Computed values

We ran PET-OMat-S (machine-learned potential) on cinnabar CdTe(10-10) (17.0 Å film) and found that its γ_surf is 0.29 J/m².
We ran vdW-DF-cx on a neutral zinc vacancy in Cd2ZnS3 (Imm2, orthorhombic) (30-atom cell, from the pure elements) (remark: doubtful: it includes the strain energy of another functional's geometry) and found that its defect formation energy is 4.05 eV.
When ordered Co2Hf0.5Zr0.5Si2 (C2/m, monoclinic) is calculated with r2SCAN meta-GGA, the formation energy per atom is -0.73 eV per atom.
When a neutral sulfur vacancy (3-fold site) in a sheet of Cd2SbPS6 (30-atom cell) is calculated with DFT (PBEsol) (remark: doubtful), the electron affinity χ is 4.52 eV.
When a neutral Co vacancy in CoNiSi4 (Fddd) (24-atom cell) is calculated with DFT (PBE), the average DOS within approximately ±0.4 eV of the Fermi level is 0.261 states/eV per atom.
When Cu2NiSn(001) (Cmcm, orthorhombic) (4.3 Å film) is calculated with r2SCAN meta-GGA (remark: doubtful), the average DOS within approximately ±0.2 eV of the Fermi level is 0.604 states/eV per atom.
When PbSbO2Cl (Cmcm) is calculated with DFT (PBE), the calculated largest Eg near the Fermi energy is 1.977 eV and the calculated E_gap (HOMO-LUMO) is 1.977 eV.
We ran DFT (PBEsol) on Cd6SSe5 (R3, rhombohedral) and found that its calculated largest Eg near the Fermi energy is 0.683 eV and its calculated E_gap (HOMO-LUMO) is 0.683 eV.
We ran DFT (PBE) on the (11-20) surface of MgHg2S2Se (P3m1) (4.3 Å film) and found that its mean distance to the closest neighbouring atom is 2.422 angstrom, its slab thickness d between the centres of the outermost atoms is 2.922 angstrom and its minimum atomic pair distance r_min is 2.362 angstrom.
When the (11-20) surface of CuPt-ordered InAlP2 (R3m) (8.1 Å film) is calculated with rVV10, the IP is 5.64 eV.
We ran r2SCAN meta-GGA on the (10-10) surface of LiCaP (P-62m) (18.0 Å film) and found that its electron affinity χ is 1.64 eV.
When TlVO3(010) (Pbcm, orthorhombic) (16.4 Å film) is calculated with DFT (PBEsol), the electron affinity χ is 4.26 eV.